First-principles data

amorphous InGaZnO4 (a-InGaZnO4), O atom (bonded to 1 In and 2 Zn at 1.92 to 2.04 Å), defect-free, quenched sample 7; LAK on r²SCAN geometries (remark: such values missed their lab check; a learned potential made the glass); ¹⁷O QCC (C_Q) 5.49 MHz
amorphous In-Ga-O with In:Ga = 1:5, O atom (bonded to 3 Ga at 1.80 to 1.93 Å), defect-free, quenched sample 1; r²SCAN with semicore states (remark: such values missed their lab check; a learned potential made the glass; the sign means little, as η is near 1); ¹⁷O QCC (C_Q) -5.26 MHz
amorphous In-Ga-Zn oxide (In:Ga:Zn = 1:1:2), O atom (bonded to 2 In and 2 Zn; 3.07 Å from the defect) at interstitial H (charge -1; as H on metal; nearest metals Zn at 1.7 Å, Zn at 1.7 Å, Zn at 2.7 Å, In at 2.9 Å and Zn at 3.0 Å); DFT-r2SCAN (remark: such values missed their lab check; a learned potential made the glass; usually not the lowest form at this charge); ¹⁷O QCC (C_Q) -3.42 MHz; quadrupolar asymmetry 0.62